KIrS₂ (P3̄m1) | DD-r2SCANH | theoretical minimum direct band gap: 2.446 eV
Hg₂SnSiSb₄ (I4̄) | SevenNet-0 (machine-learned potential) | cell volume per atom: 34.1 Å3/atom
CdSc2InN (P4/mmm) | HSE06 | mean density of states in a window of roughly ±0.2 eV centred on E_F: 0.264 states/eV per atom
Ti2HfSb (P4/mmm) | optB88-vdW | lowest Γ-point phonon frequency excluding acoustic modes (imaginary reported as negative): 110.9 cm^-1
Li₂HgSiSe₂Te₂ (Fmm2), [010]–[100] shear strain: +2.4% | PBEsol | lowest Γ-point phonon frequency excluding acoustic modes (imaginary reported as negative): 25.08 cm^-1
KNaCdSnS₄ (I4̄) | r²SCAN | relative permittivity ε_r (electronic contribution, averaged over directions): 4.308 | static refractive index n(0) averaged over directions: 2.076 | extraordinary minus ordinary refractive index: -0.073
NbB₄ (P6₃/mmc) | PET-OMAD-S (machine-learned potential) | cell volume per atom: 8.6 Å3/atom
HfSnO₄ (Cmmm), -4.5% (001) biaxial strain | r²SCAN | theoretical energy band gap: 3.40 eV
Zr₂Ta₂CoIrSi₄ (C222) | r²SCAN | net spin moment: 0.20 μ_B/atom
Al₂TaC₃ (P3̄m1), +2% (101̄0) biaxial strain, out-of-plane dimension fixed | HSE06 | theoretical energy band gap: 0.00 eV
CuAu-ordered CuInS2 (P-4m2) | r²SCAN | aggregate compressional wave velocity V_P: 4.823 km/s | v_t (polycrystal): 2.402 km/s | Debye temperature derived from elastic moduli: 289.9 K; vs measured: CuInS2 (chalcopyrite, I-42d): Debye temperature 264 K
LaCu₂Zn₂B (P4/mmm) | PBEsol | Poisson's ratio from the Hill-averaged bulk and shear moduli: 0.324 | aggregate compressional wave velocity V_P: 4.741 km/s | v_t (polycrystal): 2.417 km/s | Debye temperature derived from elastic moduli: 324.5 K
CaMnTe₂O₈ (C2/m) | r2SCAN+SOC | highest spin moment of any atom: 2.780 μB | largest single-atom μ_orb (magnitude): 0.015 μB
ZrRuFeGe (F4̄3m) | r²SCAN | cell volume per atom: 14.4 Å3/atom
Mg₂Ge₂PBi₂As (C2) | MACE-MPA-0+D3(BJ) (machine-learned potential) (remark: doubtful: it relaxed to a cell whose proportions differ from the given one's by over 8%) | cell volume per atom: 27.2 Å3/atom
AuCu₄In (P3m1) | r2SCAN+SOC | theoretical energy band gap: 0.00 eV